Calculated properties

With r2SCAN+D3(BJ), we obtain for Pd5Sn7 (space group I4mm) a density of states N(E) averaged over approximately EF ± 0.4 eV of 0.350 states/eV per atom.
Calculations on a neutral nitrogen vacancy (site 2 of 5) in Al7GaN8 (space group No. 42) (64-atom simulation cell, with respect to the elemental phases) with DFT-PBEsol (remark: doubtful: the cell isn't fully relaxed) yield a formation enthalpy of 4.5 eV.
With MACE-MPA-0 (machine-learned potential), we obtain for a neutral Mg vacancy in MgTiPdIn (space group P4mm) (32-atom cell, from the pure elements) a formation enthalpy of 1.4 eV.
With MS0, we obtain for Zr substituting for Hf (15-fold site) in Hf2TiPd4As4 (space group P1) (1 in 6) a calculated HOMO-LUMO energy gap ΔEHL of 0.000 eV.